First-principles data

At the r²SCAN+SOC level, BaYCuSeS2 (space group Cmcm) shows a valence spin splitting of 0.00 meV, a valence spin splitting coefficient α of 0.00 eV Å, a conduction spin splitting of 0.00 meV and a conduction spin splitting coefficient α of 0.00 eV Å.

At the r²SCAN+SOC level, monoclinic SrAg2TiF8 (space group P2/m, #10) shows a valence spin splitting of 0.00 meV, a valence spin splitting coefficient α of 0.00 eV Å, a conduction spin splitting of 0.00 meV and a conduction spin splitting coefficient α of 0.00 eV Å.

According to r²SCAN+SOC, KTi2H2F11 (space group P-1) has a valence spin splitting of 0.00 meV, a valence spin splitting coefficient α of 0.00 eV Å, a conduction spin splitting of 0.00 meV and a conduction spin splitting coefficient α of 0.00 eV Å.

According to r²SCAN+SOC, Ag3VO4 (space group Pmn21) has a valence spin splitting of 12 meV, a conduction spin splitting of 0.00 meV and a conduction spin splitting coefficient α of 0.05 eV Å.

According to r²SCAN+SOC, C16H16N2O2S (space group P-1) has a valence spin splitting of 0.00 meV, a valence spin splitting coefficient α of 0.00 eV Å, a conduction spin splitting of 0.00 meV and a conduction spin splitting coefficient α of 0.00 eV Å.

At the r²SCAN+SOC level, monoclinic KAuAsS3 (space group C2/m, #12) shows a valence spin splitting of 0.00 meV, a valence spin splitting coefficient α of 0.00 eV Å, a conduction spin splitting of 0.00 meV and a conduction spin splitting coefficient α of 0.00 eV Å.

According to r²SCAN+SOC, monoclinic YSF (yttrium fluorosulfide) (space group C2/m, #12) has a valence spin splitting of 0.00 meV, a valence spin splitting coefficient α of 0.00 eV Å, a conduction spin splitting of 0.00 meV and a conduction spin splitting coefficient α of 0.00 eV Å.

At the r²SCAN+SOC level, triclinic Rb3H3As2O8 (space group P1, #1) shows a valence spin splitting of 0.00 meV and a conduction spin splitting of 0.00 meV.

According to r²SCAN+SOC, PbCl2-type calcium fluoride has a valence spin splitting of 0.00 meV, a valence spin splitting coefficient α of 0.00 eV Å, a conduction spin splitting of 0.00 meV and a conduction spin splitting coefficient α of 0.00 eV Å.

At the r²SCAN+SOC level, triclinic C4H12BKO12Sr (space group P1, #1) shows a valence spin splitting of 0.00 meV and a conduction spin splitting of 0.00 meV.

At the r²SCAN+SOC level, Rb3Mg2PaSe6 (space group C2/m) shows a valence spin splitting of 0.00 meV, a valence spin splitting coefficient α of 0.00 eV Å, a conduction spin splitting of 0.00 meV and a conduction spin splitting coefficient α of 0.00 eV Å.

According to r²SCAN+SOC, C15H13Cl4N3Zn (space group Imm2) has a valence spin splitting of 0.00 meV and a conduction spin splitting of 0.00 meV.

At the r²SCAN+SOC level, orthorhombic Zn2Br3Cl (space group Pmm2, #25) shows a valence spin splitting of 0.00 meV, a valence spin splitting coefficient α of 0.06 eV Å, a conduction spin splitting of 0.00 meV and a conduction spin splitting coefficient α of 0.06 eV Å.

According to r²SCAN+SOC, C22H17N (space group C2) has a valence spin splitting of 0.00 meV and a conduction spin splitting of 0.00 meV.

At the r²SCAN+SOC level, Ga3AlO6 (space group P-1) shows a valence spin splitting of 0.00 meV, a valence spin splitting coefficient α of 0.00 eV Å, a conduction spin splitting of 0.00 meV and a conduction spin splitting coefficient α of 0.00 eV Å.

According to r²SCAN+SOC, monoclinic Cs3RbCu2P2 (space group Pm, #6) has a valence spin splitting of 0.00 meV and a conduction spin splitting of 0.00 meV.